Simulation summary

## am-HfO$_2$ with a surface OH concentration of 6.7 per nm², O atom (bonded to C and Ti, and to Hf of the surface; one of 3 alike) of intact adsorbed Ti(OMe)4, coverage 0.84 per nm²
HSE06 ΔSCF on r2SCAN+rVV10 geometries results
remark: its lab check passed, but had no case like this; one small patch, and a learned potential made the glass; a bond of the surface opens
O 1s core ionization energy (relative to the vacuum level of the surface with no adsorbate, calibrated using one experimental peak): 536.06 eV
XPS chemical shift of O 1s from the substrate component: 1.71 eV

## amorphous SiO$_2$ surface with OSiMe3 and OH densities of 2.1 and 2.1 nm⁻², respectively, O atom (in C5H8O2; bonded to C, and to Si of the surface; accepting an H bond from O) of reacted acetylacetone (enol) (turned into C6H11O2 (with CH3 from the slab, on Si)), coverage 0.69 per nm²
HSE06 ΔSCF on r2SCAN+rVV10 geometries results
remark: its lab check passed, but had no case like this; one small patch, and a learned potential made the glass; the surface is metastable, as it has a lower form; other products may be lower
O 1s core ionization energy (relative to the vacuum level of the surface with no adsorbate, calibrated using one experimental peak): 536.61 eV
XPS chemical shift of O 1s from the substrate component: -0.94 eV